## Al₃As₂Sb [Pm, #6], neutral Sb on the As site (site 3 of 4), 48-atom cell, μi = μi(pure element)
r2SCAN+D4 results
remark: doubtful: it includes the strain energy of another functional's geometry
formation energy: 0.71 eV

## Al₂TaNbO₈ [Cm, #8], neutral missing O atom (site 2 of 8), 36-atom cell, μi = μi(pure element)
LDA results
remark: doubtful: it includes the strain energy of another functional's geometry
formation energy: 6.94 eV

## Mg₃TiTa₃N₈ [R3̄m, #166], neutral Mg interstitial, 30-atom cell, μi = μi(pure element)
vdW-DF2 results
remark: doubtful: it includes the strain energy of another functional's geometry
formation energy: -2.27 eV

## Ta₅Ti₃C₈ [C222, #21], neutral Ti on the Ta site (site 2 of 4), 32-atom cell, μi = μi(pure element)
OFR2 results
remark: doubtful: it includes the strain energy of another functional's geometry
formation energy: -0.72 eV

## CdZn₂STe₂ [P3m1, #156], neutral missing Zn atom (next to 4 Te), 24-atom cell, μi = μi(pure element)
PET-OMat-S (machine-learned potential) results
formation energy: 2.22 eV

## LuNbN2 [P63/mmc], neutral Nb vacancy, 32-atom cell, from the pure elements
mBEEF results
formation energy: 4.72 eV

## In₃Se₂S [C2/m, #12], neutral Se on the S site, 36-atom cell, μi = μi(pure element)
MACE-MPA-0+D3(BJ) (machine-learned potential) results
formation energy: 0.16 eV

## Ba₄Cu₃O₆Se [Im3̄m, #229], neutral O interstitial, 28-atom cell, μi = μi(pure element)
r2SCAN+D3(BJ)-ATM results
formation energy: -0.78 eV